Simulation summary

low-density non-crystalline InGaZnO4 (mass density 4.75 g/cm³), O atom (neighbours Zn at 1.90 Å (which has 4 O), Zn at 1.95 Å (4 O), In at 2.08 Å (5 O), Zn at 2.15 Å (3 O); 3.63 Å from the defect) at an O vacancy holding one H (charge +1; as H on metal; the missing O was bonded to 2 In and 1 Ga; nearest metals Ga at 1.9 Å, In at 2.4 Å, In at 2.9 Å, Zn at 3.3 Å and Zn at 4.0 Å) / r²SCAN (remark: not checked against measurements; a learned potential made the glass; without the cell's charged background, about 0.2 eV higher per unit of positive charge; with the core hole its sign may differ) / O 1s binding energy shift without final-state effects, relative to the O average in the defect-free film -0.17 eV / O 1s BE shift (initial state only, same atom, defective minus pristine) 0.76 eV
a Wulff-shaped particle of cubic P-43m HfO2, bare, from bulk and surface energies alone / LDA on r2SCAN+rVV10 geometries (remark: the same calculation in r2SCAN+rVV10 missed its lab check; rests on films that keep their phase only while their symmetry is held; rough under about 2 nm) / equivalent sphere diameter below which it is more stable than the monoclinic (P21/c) phase (at that phase's density) 1.1 nm
a-Ga-Zn-O (cation ratio Ga:Zn = 5:1), O atom (bonded to 3 Ga at 1.79 to 1.91 Å), non-defective cell, melt-quench realization 2 / r²SCAN (remark: such values missed their lab check; a learned potential made the glass) / oxygen-17 quadrupolar coupling C_Q 5.15 MHz / electric-field-gradient (EFG) asymmetry η 0.18
Si2* → 2 Si* on Al/Sc-terminated Al3Sc(111) / r2SCAN+rVV10//rev-vdW-DF2 (remark: the same calculation in rev-vdW-DF2 missed its lab check; the saddle has no imaginary mode on a rigid slab; the barrier may be too low, as DFT didn't follow the whole path) / barrier height from the adsorbed reactant to the transition state 0.00 eV
amorphous In-Ga-Zn-O (In:Ga:Zn = 3:2:1), O atom (bonded to 3 In and 1 Ga; 3.90 Å from the defect) at an O vacancy holding two H (charge +2; as one H on metal and a hydroxyl; the missing O was bonded to 2 In, 1 Ga and 1 Zn; nearest metals Ga at 1.9 Å, Zn at 2.4 Å, In at 2.7 Å, In at 3.0 Å and In at 3.7 Å) / r²SCAN (remark: such values missed their lab check; a learned potential made the glass) / oxygen-17 quadrupolar coupling C_Q 3.19 MHz / electric-field-gradient (EFG) asymmetry η 0.53
CH3CNCH3 adsorbate on the aluminum-terminated (001) face of θ-CuAl2 / optB88-vdW//rev-vdW-DF2 (remark: the same calculation in rev-vdW-DF2 missed its lab check) / ΔE_form with CH4, NH3 and H2 gases as the energy reference 2.02 eV
the gas-phase dissociative ionization e⁻ + GaCl2(NH3) → GaCl(NH3)⁺ + Cl + 2 e⁻ / CCSD(T)//ωB97X-D3(BJ) (remark: not checked against measurements) / thermochemical threshold E_th(0 K) 10.68 eV
gas-phase reaction CH3CCC(CH3)O → CH3CCCO + CH3 / RPBE//PBE0-D3(BJ) / ΔH_r(T = 298 K) 291.0 kJ mol⁻¹